DFT results

near-interfacial V_O defect containing 2 added H atoms, m-HfO2(001) on a-SiO2, at a depth of 1.5 Å in monoclinic HfO2 from interface 1 by r2SCAN meta-GGA (remark: one site in one model; the passivant doesn't stay bonded at the defect; includes a wider rearrangement of the stack; its depth differs with its charge; not checked against measurements) => binding energy (positive if bound) relative to 2 separate atoms of interstitial H 4.7 Å into the monoclinic HfO2 (Fermi level at the VBM of monoclinic HfO2) 0.69 eV